First-principles data

At the r²SCAN+rVV10 level, the reaction C2H5O* + H2 → C2H6O + H* at a full inhibitor layer of iodoethane (bound by EtI + H* → C2H5* + HI; 4.5 per nm²) on a-Al2O3 with an OH site density of 7.2 sites/nm² (1.11 nm² supercell) (remark: one patch of a glass that a learned potential made; the slab has a lower form) shows a ZPE correction to the transition-state energy, relative to the separated reactants of 0.15 eV. According to r²SCAN+rVV10, the reaction Ge-O + HF → Ge-F + H-O of one molecule with one Ge-O bond in glassy GeO2 (at one 1.76 Å bond picked as typical, with the attacked Ge bonded to O at 1.75, O at 1.76, O at 1.77 and O at 1.77 Å, and the leaving O to 2 Ge at an angle of 126° to the bond) (remark: a learned potential made the glass; the attacked bond doesn't fully break) has a zero-point energy (ZPE) contribution to the transition state energy, referenced to the isolated molecule and the empty glass of 0.00 eV and a ΔZPE of reaction (vs. free molecule + bare glass) of 0.10 eV. According to r²SCAN+rVV10, the reaction Si-Si + H2 → Si-H + H-Si of one molecule with one Si-Si bond in amorphous hydrogenated silicon carbide (a-SiC:H) containing 42 at.% hydrogen (Si40C44H60 model) (at one 2.49 Å bond picked for a low product, with the attacked Si bonded to 3 C and 1 Si, and the leaving Si to 1 H, 2 C and 1 Si at angles of 96°, 107° and 119° to the bond) (remark: the glass is a bond-switching model; other bonds change too) has a zero-point energy (ZPE) contribution to the transition state energy, referenced to the isolated molecule and the empty glass of 0.13 eV. According to r²SCAN+rVV10, the reaction Si-O + H2O → Si-OH + H-O of one molecule with one Si-O bond in non-crystalline SiOₓ of composition x = 1.5 (Si44O66 cell) (attack on Si bonded to 3 O and 1 Si, at one 1.65 Å bond chosen for a low-energy TS, the leaving O linking 2 Si at 121°) (remark: the glass is a bond-switching model; the highest of 2 saddles) has a zero-point energy (ZPE) contribution to the transition state energy, referenced to the isolated molecule and the empty glass of 0.00 eV. According to r²SCAN+rVV10, the reaction Si-N + HF → Si-F + H-N of one molecule with one Si-N bond in SiBCN glass (H atomic fraction 8%, model stoichiometry Si28B24N54C8H10) (at one Si–N bond (1.8 Å) chosen for its low-lying transition state, where the attacked Si has 3 N and 1 C neighbors and the leaving N has 3 Si, at 100° and 107° to the bond) (remark: the glass is a bond-switching model; this glass's gap and easiest reactions may be those of defects; the attacked bond doesn't fully break) has a zero-point energy (ZPE) contribution to the transition state energy, referenced to the isolated molecule and the empty glass of 0.04 eV and a ΔZPE of reaction (vs. free molecule + bare glass) of 0.13 eV. At the r²SCAN+rVV10 level, the reaction SiH2(g) + H* → SiH3* (insertion in a surface bond) at a surface C atom at a step's edge on H-covered 4H-SiC(0001) with bilayer steps (2.62 nm² cell) (remark: a structure isn't fully relaxed) shows a ZPE correction to the transition state energy, referenced to the separated reactants of 0.02 eV, a change in zero-point energy on adsorption, before reaction of 0.05 eV and a ΔZPE of reaction (separated reactants → product) of 0.12 eV. According to r²SCAN+rVV10, the reaction Si-O + H2 → Si-H + H-O of one molecule with one Si-O bond in glassy HfSiO4 (attack on Si with 4 O ligands, at one bond of length 1.59 Å selected for a low TS, leaving O attached to 1 Si and 1 Hf at 103° relative to the bond) (remark: a learned potential made the glass; the attacked bond doesn't fully break) has a zero-point energy (ZPE) contribution to the transition state energy, referenced to the isolated molecule and the empty glass of 0.11 eV. According to r²SCAN+rVV10, the reaction Si-N + HF → Si-F + H-N of one molecule with one Si-N bond in hydrogenated amorphous silicon carbonitride (SiCN:H) with 39% H (modelled as Si36N22C28H54) (at one 1.76 Å bond picked for a low transition state, with the attacked Si bonded to 1 H, 1 N and 2 C, and the leaving N to 3 Si at angles of 106° and 117° to the bond) (remark: the glass is a bond-switching model; the highest of 2 saddles; rough, as the saddle's unstable mode wasn't resolved) has a zero-point energy (ZPE) contribution to the transition state energy, referenced to the isolated molecule and the empty glass of 0.06 eV. At the r²SCAN+rVV10 level, the reaction O-Hf(C5H5)(NMe2)2* + O3 → O-Hf(C5H5)(NMe2)(NMeCH2-OOOH)* (oxidant's insertion; following O-H* + HfCp(NMe2)3 → O-Hf(C5H5)(NMe2)2* + HNMe2; the grafted Hf is bonded to two O of the surface) on m-HfO2(-111) surface with mixed hydroxylation, 2.3 bridging and 2.3 terminal OH per nm² (1.31 nm² surface cell) shows a ZPE correction to the transition state energy, referenced to the separated reactants of -0.11 eV and a ΔZPE of reaction (separated reactants → product) of 0.12 eV. According to r²SCAN+rVV10, the reaction Si-N + HF → Si-F + H-N of one molecule with one Si-N bond in amorphous SiN:H network in which H makes up 20% of the atoms (Si44N62H26 cell) (single typical site: bond length 1.76 Å, Si under attack with 4 N neighbors, departing N with 3 Si neighbors and angles to the bond of 120° and 122°) (remark: the glass is a bond-switching model; the highest of 2 saddles; rough, as the saddle's unstable mode wasn't resolved; the attacked bond doesn't fully break; a higher saddle may lie on the way) has a zero-point energy (ZPE) contribution to the transition state energy, referenced to the isolated molecule and the empty glass of 0.09 eV. At the r²SCAN+rVV10 level, the reaction O-H* + MoO2Cl2 → O-MoO2Cl* + HCl (first ligand exchange) on hydroxylated (0001) surface of wurtzite-type ZnO, bearing 5.6 bridging OH groups per square nanometre (1.08 nm² surface cell) (remark: the polar slab has an unscreened field) shows a ZPE correction to the transition state energy, referenced to the separated reactants of -0.05 eV and a zero-point correction to ΔE_rxn, from the separated reactants to the separated products of -0.08 eV. According to r²SCAN+rVV10, the reaction Si-O + HF → Si-F + H-O of one molecule with one Si-O bond in glassy MgSiO3 (single typical site, bond length 1.61 Å, target Si coordination: 4 O, leaving O coordination: 2 Si and 1 Mg, angles to the bond at O: 126°, 130°) (remark: a learned potential made the glass; other bonds change too; the attacked bond doesn't fully break; a higher saddle may lie on the way) has a zero-point energy (ZPE) contribution to the transition state energy, referenced to the isolated molecule and the empty glass of 0.09 eV. At the r²SCAN+rVV10 level, the reaction N-H* + MoCp2H2 → N-MoH2(C5H5)* + CpH (MoCp2H2 = bis(cyclopentadienyl)dihydridomolybdenum) on (3 NH2 + 1 NH3) per 4 top Al atoms on AlN(0001) (1.00 nm² supercell) (remark: the polar slab has an unscreened field) shows a ZPE correction to the transition-state energy, relative to the separated reactants of -0.05 eV. According to r²SCAN+rVV10, the reaction Si-O + HCl → Si-Cl + H-O of one molecule with one Si-O bond in methylated silica glass (SiCOH) with equal numbers of methyl groups and Si atoms (simulation cell Si22C22O33H66) (attack on Si bonded to 3 O and 1 C, cleaving one typical 1.63 Å bond to O that bridges 2 Si at 145°) (remark: the glass is a bond-switching model; rough, as the saddle's unstable mode wasn't resolved) has a zero-point energy (ZPE) contribution to the transition state energy, referenced to the isolated molecule and the empty glass of 0.11 eV. At the r²SCAN+rVV10 level, the etch step (*NH)2(*O)Si(OH) + HCl(g) → (*NH)(*O)SiCl(OH) + *NH2 (HCl breaking the Si-N back bond) on amorphous Si2N2O with 1.7 NH2, 3.4 OH and 3.4 NH per nm² (at the Si that starts bonded to O at 1.62, O at 1.66, N at 1.70 and N at 1.73 Å, whose 1.73 Å bond breaks, 1.18 nm² cell) (remark: one patch of a glass that a learned potential made; one site of one small amorphous model; the saddle covers only a later part of the step; the surface is metastable, as it has a lower form) shows a zero-point energy correction to the TS energy with respect to the isolated reactants of 0.18 eV. According to r²SCAN+rVV10, the reaction BH3(g) → BH2* + H* (dissociative adsorption; BH2 goes to the Sb atom and H to the Si atom) at the two atoms of one dimer (bare Si and bare Sb) on clean Si(001)-2×1 (2.36 nm² cell) has a ZPE correction to the transition state energy, referenced to the separated reactants of 0.02 eV. At the r²SCAN+rVV10 level, the etch step (*O)SiF3 + HF(g) + HF(g) → *OH + HF(g) + SiF4(g) (HF breaking the last Si-O back bond, with a second HF as the proton's relay; once the site has reacted with 2 HF) on α-cristobalite SiO2(101) with 4.9 F per nm² (1.63 nm² cell) shows a zero-point energy correction to the TS energy with respect to the isolated reactants of 0.08 eV and a change in zero-point energy from isolated reactants to isolated products of 0.07 eV. At the r²SCAN+rVV10 level, the reaction Ge-S + H2O → Ge-OH + H-S of one molecule with one Ge-S bond in glassy GeS2 (for one representative 2.22 Å Ge–S bond, attacked Ge coordinated by 4 S, leaving S by 2 Ge, Ge–S–Ge angle 100°) (remark: a learned potential made the glass; rough, as the saddle's unstable mode wasn't resolved; a higher saddle may lie on the way) shows a zero-point energy (ZPE) contribution to the transition state energy, referenced to the isolated molecule and the empty glass of 0.03 eV. According to r²SCAN+rVV10, the reaction P=O + HF → P(F)-OH of one molecule with one P=O bond in Si32P4O74 supercell representing PSG with Si/P = 8 (at one 1.46 Å P=O bond of the attacked PO4 unit, selected for low transition-state energy, the doubly bonded O bound to 1 P) (remark: the glass is a bond-switching model; other bonds change too; the highest of 2 saddles; rough, as the saddle's unstable mode wasn't resolved) has a zero-point energy (ZPE) contribution to the transition state energy, referenced to the isolated molecule and the empty glass of 0.10 eV. At the r²SCAN+rVV10 level, the reaction Sr-O + H2O → Sr-OH + H-O of one molecule with one Sr-O bond in glassy SrTiO3 (at a representative 2.59 Å Sr–O bond, with the attacked Sr coordinated by 7 O, and the leaving O by 1 Ti and 3 Sr at 106°, 110° and 118° to that bond) (remark: a learned potential made the glass; other bonds change too; the attacked bond doesn't fully break) shows a zero-point energy (ZPE) contribution to the transition state energy, referenced to the isolated molecule and the empty glass of 0.00 eV and a ΔZPE of reaction (vs. free molecule + bare glass) of 0.11 eV. According to r²SCAN+rVV10, the etch step (*Ge)2(*GeCl)SiCl + Cl(g) → (*Ge)2SiCl2 + *GeCl• (Cl• breaking the Si-Ge dimer bond, from the Si side; Ge in place of three of the site's Si neighbours) on (2×1) Si(100) with Cl on every dimer atom, one each (1.18 nm² surface cell) (remark: its electronic state is in doubt; other bonds change too; the etchant has already bound at the start; the saddle may be that of another motion; without the halogen atom's spin-orbit coupling) has a ZPE correction to the transition-state energy (vs. separated reactants) of 0.01 eV. According to r²SCAN+rVV10, the reaction Si-C + H2 → Si-H + H-C of one molecule with one Si-C bond in SiOCN glass (H atomic fraction 11%, model stoichiometry Si40O40N18C10H14) (at one 1.99 Å bond picked for a low transition state, with the attacked Si bonded to 2 O, 1 N and 1 C, and the leaving C to 4 Si at angles of 101°, 109° and 119° to the bond) (remark: the glass is a bond-switching model; other bonds change too) has a zero-point energy (ZPE) contribution to the transition state energy, referenced to the isolated molecule and the empty glass of 0.19 eV. According to r²SCAN+rVV10, the reaction Si-O + NH3 → Si-NH2 + H-O of one molecule with one Si-O bond in glassy Al2SiO5 (attack on Si with 4 O ligands, at one bond of length 1.61 Å selected for a low TS, leaving O attached to 1 Si and 1 Al at 122° relative to the bond) (remark: a learned potential made the glass; other bonds change too; rough, as the saddle's unstable mode wasn't resolved; the attacked bond doesn't fully break) has a zero-point energy (ZPE) contribution to the transition state energy, referenced to the isolated molecule and the empty glass of 0.09 eV. At the r²SCAN+rVV10 level, the reaction AsH3(g) → AsH2* + H* (dissociative adsorption) at the two atoms of one dimer (bare Si and bare Si) on clean Si(001)-2×1, with one As atom in the nearest like top site that isn't bonded to the site (2.36 nm² cell) shows a ZPE correction to the transition state energy, referenced to the separated reactants of -0.01 eV and a ΔZPE of reaction (separated reactants → product) of 0.06 eV.